GaAl₂N₃ in I-4m2 (ε_[001] = -3%, uniaxial) was studied in r2SCAN, where its mean lateral strain ε_lat equals 1.082 %.
Ni₂In₃ in P-3m1 (ε_[11-20] = -1.6%, uniaxial) was studied in r2SCAN, where its mean lateral strain ε_lat equals 0.493 %.
ordered In₀.₅Al₀.₅N in P3m1 (ε_[0001] = -0.75%, uniaxial) was studied in r2SCAN, where its mean lateral strain ε_lat equals 0.199 %.
Si₃Ge₂Sn in I-4m2 (ε_[001] = +1.2%, uniaxial) was studied in r2SCAN, where its mean lateral strain ε_lat equals -0.319 %.
IrCu8 in I4/mmm (+1.5% uniaxial strain along [110]) was studied in r2SCAN, where its mean lateral strain ε_lat equals -0.629 %.
PdNiGe in P4/nmm (ε_[001] = +1%, uniaxial) was studied in r2SCAN, where its mean lateral strain ε_lat equals -0.348 %.
MnPtCu₂ in I4/mmm (ε_[110] = +3%, uniaxial) was studied in r2SCAN, where its mean lateral strain ε_lat equals -1.011 %.
Within r2SCAN+D3(BJ), ZrSn₂S₄Se₂ in P3m1 (ε_[11-20] = -3%, uniaxial) is found to have a mean lateral strain ε_lat of 0.699 %.
Within HSE06, MgZn4Se2Te3 in R3m (-2% uniaxial strain along [1-100]) is found to have a mean lateral strain ε_lat of 0.577 %.
Ni₅SiAs in P4/mmm (ε_[001] = +0.5%, uniaxial) was studied in r2SCAN, where its mean lateral strain ε_lat equals -0.219 %.
Within r2SCAN, bct silicon in I4/mmm (ε_[001] = +1.5%, uniaxial) is found to have a mean lateral strain ε_lat of -0.308 %.
MgCdZnO₃ in P-3m1 (ε_[0001] = -3%, uniaxial) was studied in r2SCAN, where its mean lateral strain ε_lat equals 0.891 %.
ordered AlP₀.₂₅As₀.₅Sb₀.₂₅ in R3m (ε_[0001] = +3%, uniaxial) was studied in r2SCAN, where its mean lateral strain ε_lat equals -0.558 %.
Within PBEsol, Gd₃ZrO in P-4m2 (ε_[001] = -3%, uniaxial) is found to have a mean lateral strain ε_lat of 1.059 %.
Within r2SCAN, InAlS₃ in R3c (ε_[0001] = -1.5%, uniaxial) is found to have a mean lateral strain ε_lat of 0.334 %.
SnGe7C4 in P3m1 (+1% uniaxial strain along [11-20]) was studied in r2SCAN, where its mean lateral strain ε_lat equals -0.214 %.
BaAg₂Br₈ in I422 (ε_[110] = +2%, uniaxial) was studied in PBEsol, where its mean lateral strain ε_lat equals -0.550 %.
InGa₅BAs₇ in R3m (ε_[0001] = +1.5%, uniaxial) was studied in r2SCAN, where its mean lateral strain ε_lat equals -0.278 %.
Within r2SCAN, GaAl2P2As in P3m1 (+2% uniaxial strain along [11-20]) is found to have a mean lateral strain ε_lat of -0.488 %.
TaRu3Ge2 in P4/mmm (+1.6% uniaxial strain along [001]) was studied in PBEsol, where its mean lateral strain ε_lat equals -0.554 %.
ScAl₂CNO in R-3m (ε_[11-20] = -3%, uniaxial) was studied in r2SCAN, where its mean lateral strain ε_lat equals 0.773 %.
ordered Mg₀.₈Zn₀.₂Se in R3m (ε_[1-100] = +3%, uniaxial) was studied in HSE06, where its mean lateral strain ε_lat equals -0.944 %.
AgInGeSe₄ in I-4 (ε_[001] = +1%, uniaxial) was studied in HSE06, where its mean lateral strain ε_lat equals -0.363 %.
Al₆P₅As in P-4m2 (ε_[001] = +0.8%, uniaxial) was studied in r2SCAN, where its mean lateral strain ε_lat equals -0.257 %.
ordered Zn₀.₅Mg₀.₅Se₀.₂₅Te₀.₇₅ in R3m (ε_[11-20] = +2%, uniaxial) was studied in HSE06, where its mean lateral strain ε_lat equals -0.602 %.
Within r2SCAN, ordered Cd₀.₅Zn₀.₅S in R3m (ε_[0001] = -2.4%, uniaxial) is found to have a mean lateral strain ε_lat of 0.764 %.
wurtzite BP in P63mc (+1% uniaxial strain along [11-20]) was studied in r2SCAN, where its mean lateral strain ε_lat equals -0.082 %.
Within r2SCAN, CoNi₅ in P4/mmm (ε_[110] = -1.6%, uniaxial) is found to have a mean lateral strain ε_lat of 0.634 %.
MgNbVO2F8 in Cm (+2.4% uniaxial strain along [100]) was studied in r2SCAN+D3(BJ), where its mean lateral strain ε_lat equals -0.639 %.
Within r2SCAN, Ba2CoGa in R3m (+1% uniaxial strain along [11-20]) is found to have a mean lateral strain ε_lat of -0.421 %.
Within PBEsol, Fe2CuAl3 in P4/mmm (+1.5% uniaxial strain along [110]) is found to have a mean lateral strain ε_lat of -0.337 %.
K₂TlVSe₄ in I-42m (ε_[001] = +1%, uniaxial) was studied in HSE06, where its mean lateral strain ε_lat equals -0.143 %.